compound, space group, case, method, remark, result
zirconium germanate, #15, "point defect Mn_Zr, substitution level 1/4", GW (G0W0 from r2SCAN), -, calculated largest energy gap near the Fermi level 2.667 eV; calculated electronic gap between occupied and empty levels 2.667 eV
TlCuBiCl6, #5, -, r2SCANh, -, calculated largest energy gap near the Fermi level 2.409 eV; calculated electronic gap between occupied and empty levels 1.803 eV; largest local spin magnetic moment μ_spin 0.625 Bohr magnetons
lanthanum zirconate pyrochlore, -, "point defect Lu_La, substitution level 1/8", DD-r2SCANH, -, calculated largest energy gap near the Fermi level 6.339 eV; calculated electronic gap between occupied and empty levels 6.339 eV
CrPO5, -, "point defect Si_P in a sheet, substitution level 1/4", mBEEF, -, calculated largest energy gap near the Fermi level 1.531 eV; calculated electronic gap between occupied and empty levels 0.000 eV
TlGaO2, #46, -, HSE06, -, calculated largest energy gap near the Fermi level 3.245 eV; calculated electronic gap between occupied and empty levels 3.245 eV
SrTiF5, #15, "point defect Pb_Ti, substitution level 1/4", r2SCANh, -, calculated largest energy gap near the Fermi level 2.107 eV; calculated electronic gap between occupied and empty levels 0.262 eV; net μ_spin per cell 2 Bohr magnetons; largest local spin magnetic moment μ_spin 0.767 Bohr magnetons
In2Ga2BAs5, #119, "point defect P_As (next to 4 Ga), substitution level 1/25", r²SCAN, -, calculated largest energy gap near the Fermi level 0.211 eV; calculated electronic gap between occupied and empty levels 0.211 eV
ordered Cd0.625Zn0.375Se0.75Te0.25, #160, -, HSE06, -, calculated largest energy gap near the Fermi level 0.626 eV; calculated electronic gap between occupied and empty levels 0.626 eV
FeZrBr6, #12, -, HSE06, doubtful, calculated largest energy gap near the Fermi level 3.401 eV
ordered GaP0.875As0.125, #156, -, r²SCAN, -, calculated largest energy gap near the Fermi level 1.419 eV; calculated electronic gap between occupied and empty levels 1.419 eV
HMnCl3, #2, "point defect V_Cl× (site 1 of 3), 30 atoms per supercell", r2SCAN+rVV10, not the ground state, calculated largest energy gap near the Fermi level 1.642 eV; calculated electronic gap between occupied and empty levels 1.642 eV
lithium fluorosulfonate, #12, -, HSE06, -, calculated largest energy gap near the Fermi level 8.157 eV; calculated electronic gap between occupied and empty levels 8.157 eV